Computed values

We ran r²SCAN on a Ga atom (bonded to 5 O; 3.51 Å from the defect) at an O vacancy (charge 0; the missing O was bonded to 1 In, 1 Ga and 1 Zn; nearest metals Zn at 1.7 Å, Ga at 1.7 Å, In at 2.5 Å, Ga at 2.6 Å and In at 2.9 Å) in amorphous InGaZnO4 (remark: not checked against measurements; a learned potential made the glass; includes a lasting rearrangement of the glass; with the core hole its sign may differ) and found that its Ga 1s BE shift (initial state only) vs. mean Ga BE of the defect-free film is -0.10 eV and its Ga 1s BE shift (initial state only, same atom, defective minus pristine) is -0.02 eV.

When the band of the umbrella of CH3 bonded to Si (9 modes per cell) on amorphous SiO2 with 2.1 OSiMe3 and 2.1 OH per nm² (1.5 nm² cell) is calculated with rev-vdW-DF2 (remark: such values missed their lab check in r2SCAN+rVV10; one small patch, and a learned potential made the glass), the intensity-weighted band centre (harmonic) is 1240 cm^-1.